First-principles data

With r²SCAN, we obtain for scandium niobium carbide (ScNb4C5) (I4/mmm) a volume per atom of 11.4 Å³/atom.

With r²SCAN, we obtain for actinium technetium germanide (AcTc4Ge2) (Cmmm) a volume per atom of 18.6 Å³/atom.

Calculations on TaO2I (Cmcm) (no spin) with r2SCAN+rVV10 yield a volume per atom of 20.8 Å³/atom.

Calculations on lutetium nickel iridium boride (Lu3Ni2Ir4B3) (C222) with r²SCAN yield a volume per atom of 14.4 Å³/atom.